We ran r2SCAN on Cu4GaSn (Cmcm) and found that its V/N is 14.2 Å3/atom.
When LiAlSeS (Pmm2) is calculated with r2SCAN+rVV10, the D_calc is 2.88 g cm⁻³, the E_compound − E_competing phases is 30 meV/atom and the energy of cohesion is 4.11 eV atom⁻¹.
When Ca2FeN2 (C2/m) is calculated with r2SCAN, the enthalpy of formation is -0.90 eV atom⁻¹.
When MnIr5 (P2/m) is calculated with r2SCAN, the modulus of rigidity is 194 GPa and the Young's modulus of elasticity is 483 GPa.
When a (213) slab of kesterite Ag2ZnSnTe4 is calculated with r2SCAN+rVV10 (remark: may be polar), the surface energy per unit area is 0.48 J m⁻².
When LiNi3O4 (C2/m) is calculated with r2SCAN+U, the max. atomic moment is 1.66 μ_B, the μ0M is 0.17 T and the ferromagnetic stabilization energy relative to the lowest competing magnetic order is -48.1 meV per magnetic atom.
We ran r2SCAN+U on Mg6VO8 (Fm-3m) (remark: the magnetic order is undecided) and found that its net magnetic moment μ is 0.07 μB/atom.
We ran r2SCAN on Zn3Al2S6 (R3) and found that its net magnetic moment μ is 0.00 μB/atom.
When LiTlCl2 (Cmcm) is calculated with r2SCAN+rVV10, the net magnetic moment μ is 0.00 μB/atom.
When Cu2SnSe2S (Cmc21) is calculated with r2SCAN, the D_calc is 5.44 g cm⁻³, the E_compound − E_competing phases is 40 meV/atom, the energy of cohesion is 3.52 eV atom⁻¹ and the density of states at the Fermi energy is 0.01 per eV per atom.
We ran r2SCAN on Ta4MoC4 (I4/m) and found that its net magnetic moment μ is 0.00 μB/atom.
We ran r2SCAN+rVV10 on GaAlSb2 (R3m) and found that its net magnetic moment μ is 0.00 μB/atom.
We ran derived from G₀W₀@HSE06 on Bi12SnO20 (I23) and found that its ΔEg (G₀W₀ − HSE06) is 0.53 eV.
When B1 barium monosulfide (anion: S) is calculated with r2SCAN+rVV10, the hydrolysis energy (forming H2S) is 0.16 eV per H₂O.
When FeSi-type RuGe is calculated with r2SCAN, the modulus of rigidity is 89.7 GPa and the Young's modulus of elasticity is 232 GPa.
When SrCaSi (Pnma) is calculated with r2SCAN, the D_calc is 2.85 g cm⁻³, the E_compound − E_competing phases is -20 meV/atom and the energy of cohesion is 3.40 eV atom⁻¹.
When Mn6Fe7 (R-3m) is calculated with r2SCAN, the incompressibility is 117 GPa.
We ran r2SCAN on Zn3MnS4 (P3m1) and found that its D_calc is 3.93 g cm⁻³, its E_compound − E_competing phases is 10 meV/atom and its energy of cohesion is 3.44 eV atom⁻¹.
When AgZnInTe3 (Cm) is calculated with r2SCAN+rVV10, the V/N is 31.6 Å3/atom.
We ran r2SCAN on Sr4PI5 (C2/m) and found that its D_calc is 4.05 g cm⁻³, its E_compound − E_competing phases is 8 meV/atom and its energy of cohesion is 3.54 eV atom⁻¹.
We ran derived from the RPA on the spins' coupling (on r2SCAN+U's orbitals) on Mn5(TeO3)4Cl2 (P21/c) and found that its energy gain of the best antiparallel spin arrangement over parallel alignment in the random phase approximation is 13 meV per magnetic atom.
When Rh2CrSn (I4/mmm) is calculated with OFR2, the max. atomic moment is 2.75 μ_B, the μ0M is 0.00 T, the absolute spin polarisation at the Fermi level is 0.00 % and the ferromagnetic stabilization energy relative to the lowest competing magnetic order is -150 meV per magnetic atom.
When a (100) slab of CrGa4 (Pnnm) is calculated with r2SCAN, the surface energy per unit area is 0.81 J m⁻².
When the (20-25) surface of Zr2IrAl3 (R-3m) is calculated with r2SCAN, the surface energy per unit area is 2.15 J m⁻².